Simulation summary

r2SCAN meta-GGA run on ZnIn9Bi2 intermetallic (P4/mmm) finished: average volume of zinc atoms by Bader partitioning = 19.7 Å^3, average volume of indium atoms by Bader partitioning = 26.0 Å^3, average volume of bismuth atoms by Bader partitioning = 34.1 Å^3